Calculations on In2Ga3N5 in R3m (+0.5% uniaxial strain along [11-20]) with GFN1-xTB (tight binding) yield a strain energy E$_{s}$ of 0.121 meV atom⁻¹ and an applied uniaxial stress (σ > 0 for tension) of 0.553 GPa. With HSE03, we obtain for hexagonal Au in P6/mmm a N(E) within ~0.2 eV of E$_{F}$ of 0.227 states/eV per atom and a ⟨v$_{F}$⟩ of 17.31 10⁵ m/s. Calculations on PbSn4CdSe6 in P2/m with PET-OMat-S (machine-learned potential) yield an E$_{form}$ of -0.46 eV per atom. Calculations on tetragonal N2 O1 Zr2 in I4/mmm with GW (G₀W₀@HSE06) yield a computed band gap of 3.13 eV. Calculations on trigonal Be1 Cd5 S2 Te4 in P3m1 with PBEsol yield an E$_{form}$ of -0.41 eV per atom. Calculations on orthorhombic Ba1 Cu4 Se3 in Cmcm (biaxially strained by +1.5% in the (100) plane) with SevenNet-0 (machine-learned potential) yield a strain energy E$_{s}$ of 2.031 meV atom⁻¹ and a ⟨σ$_{∥}$⟩ (tension positive) of 1.064 GPa. With r2SCAN, we obtain for rhombohedral Al4 B1 N1 P4 in R3m a direction-averaged hole mass m$_{h}$ (harmonic mean) of 0.427 m_e. With AM05, we obtain for monoclinic Ag3 F7 Hf1 in Cm (remark: doubtful: it includes the strain energy of another functional's geometry) an E$_{form}$ of -2.23 eV per atom. Calculations on Pb4STe3 in P4/mmm (+2% uniaxial strain along [001]) with r2SCAN yield an average volume per atom of 33.6 Å3/atom. With HSE06+D3, we obtain for C10H4O2Se4 in P-1 an electron effective mass m* of 2.89 m_e. With LAK, we obtain for hexagonal Ni3 Sb1 in P6$_{3}$/mmc (under an applied pressure of 20 GPa) a N(E) within ~0.2 eV of E$_{F}$ of 0.648 states/eV per atom. With WC, we obtain for trigonal N3 Y2 Zr1 in P$\bar{3}$m1 a computed band gap of 0.00 eV. With r2SCAN, we obtain for orthorhombic Ag6 Mn1 Pt2 in Immm (ferromagnetic (001) planes stacked antiferromagnetically) a total magnetic moment per atom of 0.00 μB/atom. With LDA, we obtain for monoclinic Mo3 Ti4 in C2/m a N(E) within ~0.2 eV of E$_{F}$ of 1.329 states/eV per atom. With PET-OMat-S (machine-learned potential), we obtain for Au2Pb in Fm-3m (remark: doubtful: the cell is unstable against strain in DFT) an elastic constant C$_{11}$ of 36.62 GPa, an elastic constant C$_{12}$ of 43.96 GPa and an elastic constant C$_{44}$ of -7.19 GPa. Calculations on monoclinic C$_{7}$H$_{8}$S in P2$_{1}$ (+3.6% (010) biaxial strain, out-of-plane dimension fixed) with r2SCAN+D3(BJ) yield a ⟨d$_{NN}$⟩ of 1.138 angstrom, a d$_{min}$(H–first shell) of 1.083 angstrom and a distance from H to its farthest first-shell neighbor of 1.348 angstrom. Calculations on tetragonal Ca3 Mg4 Sr1 in P4/mmm with vdW-DF-cx yield a frequency of the lowest Γ-point optical mode (negative values denote imaginary frequencies) of 66.37 1/cm. Calculations on tetragonal O4 Sn1 Sr2 in P4$_{2}$/ncm (biaxially strained by +3.6% in the (001) plane) with rigid-ion Morse (force field) yield an average volume per atom of 15.7 Å3/atom. With rev-vdW-DF2, we obtain for monoclinic Cl2 O2 Pb2 Zn1 in C2/m an electron effective mass m* of 0.47 m_e. With r2SCAN, we obtain for tetragonal Hf1 Pd8 Pt4 Zr3 in I4/mmm an E$_{form}$ of -0.96 eV per atom. Calculations on triclinic C$_{8}$H$_{12}$N$_{4}$ in P$\bar{1}$ (under an applied pressure of 1 GPa) with HSE06+D3(BJ) yield a computed minimum direct band gap of 4.883 eV. With r2SCAN, we obtain for Hf2NbSb in Ama2 (on the lattice of Ti2NbSb) a N(E) within ~0.2 eV of E$_{F}$ of 0.990 states/eV per atom. Calculations on tetragonal Nd1 Pd2 Sn2 in I4/mmm with PBEsol yield a length of lattice vector c of 10.77 angstrom, a mass per unit volume of 8.899 g/cm^3, a ⟨d$_{NN}$⟩ of 2.792 angstrom, a d$_{min}$(Nd–first shell) of 3.498 angstrom and a distance from Nd to its farthest first-shell neighbor of 3.521 angstrom. With MS-B86bl, we obtain for tetragonal Al2 Ta2 Ti1 in P4/mbm a N(E) within ~0.2 eV of E$_{F}$ of 0.628 states/eV per atom.